Q: What does r2SCAN give for Zr6ON (R32)?
A: The E_f is -1.28 eV atom⁻¹.

Task: estimate the r2SCAN result for Tc2FeGe5 (P-4n2).
Answer: E_f -0.07 eV atom⁻¹

Task: estimate the r2SCAN result for DyNiGa5 (P4/mmm).
Answer: E_f -0.49 eV atom⁻¹

Q: What does r2SCAN give for Cs12FeIr3F28 (Immm)?
A: The E_f is -2.58 eV atom⁻¹.

Q: What does r2SCANh give for Ag2Al2SeS3 (C2)?
A: The E_f is -0.91 eV atom⁻¹.

Task: estimate the r2SCAN result for Ca2Pt7InP3 (I-4m2).
Answer: E_f -0.95 eV atom⁻¹

Task: estimate the r2SCAN+rVV10 result for LaNi3B (Imma).
Answer: E_f -0.43 eV atom⁻¹

Experiment gives ZnS (phase not stated) a formation enthalpy of -48.5 kcal/mol (298 K).
Q: What does r2SCAN give for 15R-zinc sulfide?
A: The E_f is -0.98 eV atom⁻¹.

Q: What does r2SCAN give for BaAg3Si (P4/nmm)?
A: The E_f is -0.23 eV atom⁻¹.

Task: estimate the r2SCAN+rVV10 result for Pb2ZnO2Cl2 (C2/m).
Answer: E_f -1.50 eV atom⁻¹

Task: estimate the r2SCAN+rVV10 result for MoSb2O4(TeO3)2 (C2/c).
Answer: E_f -1.49 eV atom⁻¹

Task: estimate the r2SCAN result for Pb6(BAs4O16)(AsO4) (P-4).
Answer: E_f -1.53 eV atom⁻¹

Task: estimate the r2SCAN result for ZrRu3B (Pm-3m).
Answer: E_f -0.50 eV atom⁻¹

Task: estimate the r2SCAN+rVV10 result for Nb2CAs MAX phase (P63/mmc).
Answer: E_f -0.78 eV atom⁻¹

Task: estimate the PBEsol result for Sc2AsS (R-3m).
Answer: E_f -1.73 eV atom⁻¹

Task: estimate the r2SCAN result for Ga4GeS4 (Pa-3).
Answer: E_f -0.68 eV atom⁻¹